[optB88-vdW] Fe4Co (Fmmm), (010) surface, 7.9 Å film: electronic DOS in a window of about ±0.2 eV centered on the Fermi energy = 1.058 states/eV per atom, spin polarization around the Fermi energy = -18.29 %, highest spin moment of any atom = 2.707 Bohr magnetons
[r2SCAN] SrHOBr(010) surface (C2/m), 10.6 Å thick film: CBM depth below vacuum = 1.33 eV
[PBEsol] Hf2Si, (10-10)-oriented slab, with a thickness of about 12 Å: electronic DOS in a window of about ±0.2 eV centered on the Fermi energy = 0.755 states/eV per atom
[optPBE-vdW] Pd9AgSn2 (P4/mmm), neutral C interstitial, 24-atom cell: electronic DOS in a window of about ±0.4 eV centered on the Fermi energy = 0.538 states/eV per atom